Relaxed structures from a DFT study of In on P's site near the interface of Al2O3 on In-terminated InP(001)

They can include metastable forms and reference structures, such as a clean host or a free molecule. Learned potentials proposed many of the starting structures, and made any amorphous part.

A periodic cell (Al116H4In113O196P95, charge +2), relaxed in HSE06:
524
Lattice="11.8136 11.8136 0 -11.8136 11.8136 0 0.3338 0.4991 31.6408" pbc="T T T"
H 4.412 13.333 0.011
O 7.822 10.899 0.132
In -11.298 11.957 0.063
In -0.787 18.326 0.102
In -2.857 3.047 0.152
In 2.713 3.339 0.224
In -0.317 6.263 0.161
O -3.987 10.772 0.181
In 0.334 11.516 0.401
In 5.928 12.01 0.363
In 2.947 14.473 0.426
In -5.866 11.659 0.515
In -0.543 15.572 0.575
In -3.057 9.056 0.894
In 2.826 20.791 0.939
In 8.852 9.356 0.984
In 3.013 8.966 1.102
P 4.472 16.318 1.513
P 4.485 4.784 1.554
P -4.494 13.51 1.641
P -1.537 4.624 1.696
P 7.455 13.537 1.731
P 1.545 1.708 1.817
P -4.621 7.328 1.789
P 7.378 7.453 1.783
P 1.235 19.142 1.802
P 1.353 7.341 1.884
P 10.669 10.777 1.898
P -1.345 10.507 2.009
P 4.67 10.514 2.035
P 1.54 13.112 1.971
P -7.38 10.48 2.081
In -5.972 15.065 3.077
In 2.956 17.742 3.118
In -0.006 3.171 3.193
In -2.943 12.054 3.202
In 8.987 12.109 3.25
In -0.022 14.753 3.199
In 5.936 14.995 3.175
In -3.001 6.007 3.267
In 3.044 6.031 3.288
In 0.09 20.899 3.31
In -5.917 8.865 3.399
In 0.049 8.947 3.427
In 6.022 8.943 3.444
In -8.865 12.108 3.388
In 3.102 11.872 3.491
In -3.166 18.153 3.609
P 1.5 16.28 4.643
P 1.533 4.565 4.719
P -4.381 10.477 4.674
P 7.545 10.529 4.734
P -7.268 13.555 4.718
P -4.431 16.337 4.739
P 4.336 19.235 4.745
P -1.428 1.752 4.784
P -4.448 4.573 4.774
P -1.502 7.469 4.77
P 4.453 7.52 4.82
P -10.264 10.53 4.818
P -1.494 13.433 4.778
P 4.555 13.496 4.762
P -1.372 19.398 4.805
P 1.549 10.416 4.869
In 0.037 0.22 6.224
In 3.007 3.129 6.226
In 0.054 6.043 6.218
In -8.818 9.008 6.25
In -2.927 9.025 6.213
In -5.842 11.976 6.171
In 0.023 11.953 6.234
In 6.017 11.984 6.221
In 2.998 14.913 6.209
In 0.112 17.806 6.186
In 5.902 17.866 6.24
In -2.934 3.155 6.265
In 5.944 6.049 6.276
In 3.019 8.992 6.348
In 8.945 9.082 6.292
In -2.908 14.921 6.266
P 1.537 1.664 7.703
P -1.431 4.611 7.718
P 4.471 4.586 7.724
P 1.504 7.515 7.736
P -4.422 7.562 7.677
P 7.442 7.565 7.693
P -7.324 10.515 7.67
P -1.453 10.482 7.699
P 4.519 10.525 7.711
P 10.417 10.548 7.731
P -4.394 13.438 7.7
P 1.515 13.447 7.681
P 7.444 13.46 7.734
P -1.419 16.415 7.686
P 4.445 16.391 7.709
P 1.51 19.341 7.691
In 0.054 3.135 9.185
In -2.913 6.112 9.159
In 3.005 6.07 9.201
In -5.865 9.046 9.174
In 0.029 9.024 9.181
In 5.969 9.04 9.194
In -8.803 11.986 9.163
In -2.902 11.975 9.181
In 3.005 11.992 9.17
In 8.926 12.002 9.212
In -5.849 14.932 9.185
In 0.054 14.929 9.171
In 5.948 14.947 9.183
In -2.881 17.911 9.167
In 3 17.889 9.177
In 0.055 20.839 9.176
P -4.384 10.51 10.649
P 1.5 10.526 10.629
P -7.341 13.473 10.643
P -1.421 13.458 10.645
P 4.465 13.481 10.646
P -4.367 16.44 10.626
P 1.499 16.443 10.64
P 7.432 16.448 10.631
P 4.485 19.361 10.641
P 1.514 22.339 10.635
P 1.509 4.627 10.661
P 4.497 7.545 10.652
P -1.435 7.557 10.661
P 7.445 10.514 10.661
P 10.408 13.475 10.671
P -1.417 19.374 10.656
In 2.997 3.155 12.102
In 5.995 6.096 12.146
In -2.909 9.034 12.123
In 2.967 9.02 12.064
In 8.915 9.03 12.128
In -5.829 12.03 12.108
In 5.98 12.033 12.105
In -2.877 14.979 12.094
In 2.984 14.976 12.096
In 8.931 14.994 12.098
In 5.984 17.918 12.143
In 2.973 20.831 12.072
In 0.046 6.099 12.159
In 0.046 11.992 12.154
In 11.871 11.992 12.162
In 0.052 17.909 12.159
P -7.349 10.506 13.477
P 4.457 10.508 13.47
P 1.508 1.735 13.592
P -1.417 4.61 13.631
P 4.489 4.609 13.582
P -4.324 7.547 13.64
P 1.516 7.601 13.622
P -1.467 10.513 13.61
P 10.352 10.513 13.612
P -4.355 13.54 13.562
P 7.453 13.545 13.56
P 1.493 13.551 13.587
P -1.421 16.421 13.625
P 4.477 16.428 13.576
P -4.321 19.357 13.644
P 1.517 19.414 13.625
In -8.769 12.028 14.914
In 3.032 12.027 14.905
In 3.008 6.082 15.036
In -5.821 9.138 14.961
In 5.983 9.136 14.956
In 8.911 12.072 15.047
In 3.004 17.894 15.041
In -0.042 9.005 15.11
In -2.902 12.069 15.053
In -5.859 14.957 15.072
In 5.941 14.96 15.064
In -0.04 20.82 15.114
In 0.035 3.164 15.161
In -2.855 6.049 15.163
In 0.024 14.978 15.163
In -2.855 17.856 15.168
P 4.601 7.559 16.429
P 1.405 10.719 16.367
P 7.261 10.752 16.444
P 4.625 13.268 16.448
P 4.609 19.369 16.425
P 1.407 22.539 16.365
P -4.543 10.747 16.459
P -7.165 13.257 16.456
P 1.571 4.665 16.582
P -1.426 13.441 16.636
P 10.395 13.44 16.626
P -4.384 16.367 16.636
P 7.422 16.374 16.621
P 1.552 16.487 16.583
P -1.321 7.429 16.727
P -1.325 19.246 16.724
In 2.961 9.092 17.436
In 2.973 20.911 17.418
In -3.004 9.096 17.524
In 8.8 9.101 17.508
In -8.754 14.728 17.661
In 3.026 14.73 17.657
In -5.49 6.42 17.95
In 6.314 6.416 17.952
In 0.323 0.446 18.148
In 0.314 12.248 18.146
In 8.825 14.779 18.127
In -2.991 14.769 18.159
O 1.488 19.755 18.331
In 0.477 6.146 18.431
O 1.483 7.933 18.356
In 6.025 12.153 18.442
In 0.468 17.974 18.434
In -5.769 12.15 18.463
O -4.526 8.095 18.59
O 7.274 8.103 18.57
O 1.496 2.033 18.775
O 1.475 13.838 18.788
O 7.73 13.226 19.126
O -4.068 13.211 19.173
O -7.388 15.119 19.167
O 4.402 15.134 19.153
H -2.213 4.011 19.263
O -9.122 10.134 19.27
O 2.67 10.127 19.289
O -3.203 10.222 19.338
O 8.606 10.227 19.318
H -2.219 15.81 19.298
O 3.343 5.974 19.67
Al 1.294 8.985 19.735
O 3.327 17.798 19.664
Al 1.307 20.816 19.703
O -6.181 10.26 19.793
O 5.615 10.258 19.785
O -7.494 12.497 19.773
O 4.299 12.496 19.756
O 0.664 4.602 19.904
Al -4.689 9.288 19.899
Al 7.114 9.293 19.879
O 0.64 16.401 19.895
Al 4.564 4.812 20.005
O -0.404 9.353 19.99
Al 4.551 16.64 19.991
O -5.775 17.629 19.954
O 6.03 17.636 19.952
O -0.395 21.169 19.959
O -0.322 11.795 20.065
O 11.508 11.797 20.063
Al 1.099 2.926 20.23
Al 1.077 14.733 20.242
Al -1.745 10.647 20.311
Al 10.077 10.658 20.283
Al -7.85 10.845 20.301
Al 3.949 10.844 20.304
O -0.109 6.957 20.622
O -0.113 18.764 20.594
Al 4.332 14.055 20.73
Al -7.455 14.039 20.764
Al 7.92 13.259 20.93
O -0.428 2.474 21.002
Al -3.884 13.243 20.984
Al 3.041 6.801 21.133
O 2.241 8.331 21.092
O 6.205 14.024 21.117
O -0.428 14.276 21.066
Al 3.033 18.619 21.132
O 2.239 20.148 21.063
O 2.568 2.932 21.224
O -5.589 14 21.166
O 2.557 14.757 21.216
O 7.119 8.233 21.349
O -2.32 12.267 21.345
O 9.485 12.279 21.292
Al 0.397 5.504 21.386
O -4.693 8.244 21.377
Al 0.39 17.315 21.37
Al -5.653 6.725 21.513
Al 6.161 6.712 21.515
Al -0.878 8.342 21.49
Al -0.866 20.162 21.459
O -2.272 9.546 21.596
O -7.095 15.829 21.597
O 4.701 15.851 21.588
O -2.266 21.355 21.556
Al -0.462 12.576 21.745
Al 11.347 12.608 21.745
O -3.308 14.876 21.73
O 8.491 14.894 21.68
O -8.664 10.669 21.95
O 3.133 10.672 21.971
Al -1.595 3.265 22.113
O 2.064 5.651 22.133
O 4.499 6.897 22.121
O 7.263 12.001 22.122
Al -5.143 15.494 22.141
Al 6.656 15.522 22.11
O 2.051 17.468 22.126
O 4.495 18.719 22.117
O -4.524 12.008 22.219
Al -1.587 15.076 22.178
O 4.223 13.015 22.338
O -0.945 4.9 22.39
O -7.564 12.991 22.384
O -0.937 16.72 22.388
O -10.609 12.734 22.545
O -4.927 17.261 22.546
Al 3.025 4.076 22.581
O -1.994 7.399 22.624
Al 8.439 8.577 22.622
Al 2.124 9.269 22.607
O 1.187 12.743 22.561
Al 3.031 15.904 22.573
O 6.87 17.284 22.553
O -1.983 19.213 22.598
O 0.316 20.884 22.644
Al 2.133 21.092 22.57
Al -3.375 8.593 22.676
O 0.303 9.069 22.672
Al 5.906 12.931 22.772
Al -5.891 12.92 22.868
Al -2.88 11.569 23.049
Al 8.913 11.554 22.965
Al -9.001 12.128 23.011
Al 2.808 12.156 22.985
O -0.987 11.502 23.206
O 10.808 11.488 23.154
O -0.894 2.348 23.455
Al -1.641 6.029 23.633
O -0.894 14.229 23.569
O -5.33 14.524 23.618
O 6.44 14.531 23.561
Al -1.615 17.859 23.624
O 1.566 3.735 23.747
O 2.878 19.964 23.733
O 2.858 8.115 23.761
O 8.493 10.005 23.783
O 1.59 15.55 23.75
Al 0.965 2.065 23.928
O 4.1 4.745 23.873
Al 3.768 6.559 23.941
O -3.282 10.014 23.86
O 4.096 16.583 23.888
Al 3.817 18.422 23.942
Al -0.071 22.068 23.92
O 7.578 7.719 23.986
O -4.233 7.755 24.032
Al -0.081 10.237 23.964
Al 0.957 13.885 23.958
O 8.783 12.943 24.137
O 1.742 10.332 24.227
Al -4.638 17.85 24.233
O 1.76 22.192 24.17
Al -4.682 6.075 24.258
O -3.001 12.943 24.26
O -2.963 5.251 24.47
O 6.087 12.296 24.541
O -2.914 17.03 24.463
O -0.177 6.377 24.593
O -9.057 13.028 24.568
O 2.736 13.028 24.554
O -0.136 18.207 24.558
O -5.688 12.305 24.668
Al 1.111 5.124 24.828
O 5.278 6.852 24.819
Al 7.285 13.58 24.755
Al 1.161 16.968 24.791
O 5.3 18.745 24.83
Al -4.509 13.602 24.857
Al 10.228 13.518 25.095
Al 2.34 8.959 25.223
Al 8.139 8.995 25.211
Al -1.563 13.549 25.197
Al 2.374 20.831 25.183
O 2.539 5.982 25.341
Al -3.662 9.006 25.294
O 2.56 17.887 25.32
O 0.202 1.502 25.408
O -0.848 9.616 25.425
Al 4.984 16.3 25.379
Al -6.814 16.384 25.372
O -5.069 16.612 25.436
O 6.699 16.598 25.407
O -0.86 21.43 25.355
O 6.309 9.594 25.5
O 0.224 13.312 25.47
O -5.456 9.629 25.637
O -2.391 19.455 25.703
O -2.42 7.654 25.792
Al -0.48 19.626 25.808
Al -3.386 4.175 25.905
Al -0.518 7.781 25.872
Al -3.325 16.011 25.929
O -1.685 3.373 25.994
Al 5.346 8.207 25.965
Al 6.061 11.269 25.968
Al 3.66 13.166 26.049
Al -6.425 8.221 26.053
Al -5.716 11.299 26.134
Al -8.135 13.223 26.07
O -7.225 14.802 26.139
O -1.616 15.216 26.137
O 7.756 14.339 26.209
O 4.498 14.765 26.182
O 3.672 8.74 26.337
O -8.112 8.844 26.309
O -3.98 14.368 26.316
O 1.204 20.208 26.32
O 0.978 4.317 26.419
O 1.185 8.33 26.371
O 1.085 16.171 26.397
O 9.695 12.341 26.479
O -2.072 12.37 26.638
O 4.551 11.777 26.706
O 8.527 9.791 26.794
Al 10.229 10.589 26.808
O -7.218 11.882 26.824
O -3.233 9.805 26.903
Al -1.549 10.557 26.896
O 4.45 17.144 26.949
Al 0.745 1.034 26.97
O 4.424 5.371 26.96
Al 0.722 12.829 27.031
Al 2.598 17.12 27.031
Al 2.551 5.111 27.088
O -0.757 18.362 27.147
Al -0.447 3.632 27.227
O -0.789 6.562 27.209
O -5.275 7.477 27.241
O 6.453 7.566 27.232
Al -2.511 18.544 27.192
O 0.243 23.047 27.172
Al -2.558 6.684 27.254
O 0.239 11.219 27.289
O 6.933 12.07 27.336
O -9.427 13.268 27.321
Al -0.296 15.509 27.288
O 2.392 13.185 27.352
O -3.275 5.101 27.455
O -4.852 12.141 27.51
O -3.225 16.959 27.457
Al 8.381 13.14 27.565
Al 2.546 8.084 27.718
Al -3.394 13.182 27.689
Al 2.588 20.036 27.693
Al 4.675 15.417 27.931
Al -7.079 15.515 27.875
O -0.279 2.043 28.034
O 1.885 6.437 28.076
Al 7.557 8.987 28.138
O -0.172 13.911 28.148
O 1.893 18.404 28.058
Al 5.446 6.411 28.218
Al 5.509 18.145 28.219
O 3.005 3.83 28.332
Al -4.137 8.943 28.267
O -1.075 21.384 28.333
O -1.011 9.481 28.44
O 2.961 15.908 28.432
O 4.145 19.419 28.447
Al 0.236 6.164 28.545
Al 5.462 11.902 28.487
Al 0.249 18.125 28.533
O 4.091 7.588 28.559
O 5.938 9.829 28.553
Al -6.432 12.266 28.592
O 4.785 13.797 28.628
O 6.036 16.411 28.645
O -5.785 16.559 28.629
O -3.052 19.41 28.562
O -2.998 7.54 28.683
O -5.698 9.697 28.699
O -6.952 13.975 28.665
O 8.473 14.52 28.718
Al 0.386 22.251 28.705
O -0.176 4.466 28.811
Al 0.417 10.375 28.79
O 0.184 16.362 28.848
O 1.989 21.434 28.799
O 1.948 9.461 28.881
Al -8.776 13.789 28.947
O -3.546 14.633 28.931
Al 7.784 16.072 28.898
Al -4.079 16.308 28.885
O 9.212 12.204 29.044
Al 3.171 13.217 28.958
O 3.773 11.617 29.322
O -2.554 12.389 29.254
O -8.11 12.011 29.397
Al 10.676 13.076 29.397
Al 5.16 8.597 29.541
Al -6.663 8.544 29.554
O 8.348 9.664 29.628
Al -0.945 13.111 29.563
Al 1.673 15.623 29.617
Al -1.928 20.394 29.55
Al -1.79 8.427 29.68
O -3.274 9.659 29.742
O -0.422 19.167 29.693
O -0.321 7.157 29.809
O -5.797 7.038 29.934
O 6.133 7.168 29.895
O -0.011 23.565 29.873
Al -8.8 10.55 29.958
Al -3.742 11.294 30.049
Al 8.056 11.318 30.024
O 0.122 11.736 29.974
O 6.459 12.077 29.981
Al 2.982 10.293 30.066
O -5.342 12.127 30.079
O 2.171 13.994 30.135
O 1.717 2.198 30.151
Al 0.533 3.526 30.163
O -3.781 4.787 30.621
O -3.812 16.691 30.623
O -0.934 2.521 30.706
O -7.692 9.363 30.681
O 4.172 9.233 30.797
H -7.571 14.946 30.822
O -1.111 14.284 30.912
In -3.184 14.665 31.042
O 1.238 4.768 31.199
O 1.705 16.271 31.25
O -1.654 20.463 31.313
O -1.477 8.414 31.436
O -9.723 10.837 31.417
O 2.114 10.661 31.522
In -5.157 6.093 31.629
In -5.107 18.053 31.637
